Computed values

r2SCAN run on Si(110), with one H on each top Si atom, recoil ejection of SiH from the surface, kick 25° from the outward normal at a random open azimuth to the group SiH as a whole, which has 3 Si-Si bonds to the surface and whose Si lies 1.22 Å below the highest atom, 1.25 nm² cell at 0 K (remark: Bader's method divides the host's own bonds unreliably) finished: net atomic charge from Bader analysis of the Si atom about to be kicked = 0.54 e, mean partial charge from Bader analysis on the silicon attached to it before momentum transfer = 0.49 e